Computed values

BaLaMgTaO6 (space group I-4)
functional: HSE06
calculated least direct gap: 5.62 eV
density: 7.34 g/cm³